First-principles data

Formula  Case  Functional  Remark  Result
gas-phase dissociation RhCp(C2H4)2⁺ → Rh(C2H4)2 + Cp⁺  -  ωB97M-V//ωB97X-D3(BJ)  not checked against measurements  ΔE of dissociation at 0 K 4.88 eV
Ge  interstitial zinc (Zn_i), at the global minimum of its migration energy profile  PBEsol  the same calculation in r2SCAN missed its lab check  trace of the relaxation volume tensor for q = +2, EF at the VBM 17.4 Å³; Ω_rel for q = +2 with EF at the conduction-band minimum 31.5 Å³